Simulation summary

Task: estimate the r²SCAN+rVV10 result for the reaction Hf(NMe2)4 → C8H23HfN4* + H* (by C-H scission; Hf(NMe2)4 = tetrakis(dimethylamido)hafnium) on adsorbate-free (010) face of NiSi (Miller indices referred to the Pnma cell with b shortest) (1.13 nm² supercell) (remark: crowded by its periodic images; the slab has a lower form).
Answer: Bader partial charge on the reacting Ni atom in the transition-state structure -0.31 e, Bader partial charge on the reacting Si atom in the transition-state structure 0.81 e, Bader partial charge on the reacting C atom in the transition-state structure 0.14 e and Bader partial charge on the reacting H atom in the transition-state structure -0.04 e